{"formula": "Mg2CdZnSe3S", "sg": "Cm", "xc": "r2SCAN+D3(BJ)", "CBM effective mass [m_0]": 0.19}
{"formula": "KAgZnS2", "sg": "P2/c", "xc": "LDA", "CBM effective mass [m_0]": 0.34}
{"formula": "IrPS", "sg": "Pmn21", "xc": "r2SCAN-L", "CBM effective mass [m_0]": 0.51}
{"formula": "K2PdS2", "sg": "Cmc2_1", "xc": "HSE06", "CBM effective mass [m_0]": 0.73}
{"formula": "Rb2Pt3Se4", "sg": "Fmmm", "xc": "rSCAN", "CBM effective mass [m_0]": 0.68}
{"formula": "YScIn2N4", "sg": "R-3m", "xc": "optB88-vdW", "remark": "doubtful", "CBM effective mass [m_0]": 0.21}
{"formula": "La2Ti2GeO9", "sg": "C2/m", "xc": "HISS", "remark": "doubtful", "CBM effective mass [m_0]": 2.04}
{"formula": "BeMg4S5", "sg": "I-4m2", "xc": "r2SCAN+rVV10", "CBM effective mass [m_0]": 0.46}